formula  space group  case  functional  net spin moment of the cell [μB]  largest spin moment on one atom [μB]
tetragonal zircon BiVO4  I41/amd  Si substituting for Bi, 1 in 6  r2SCAN  1  0.924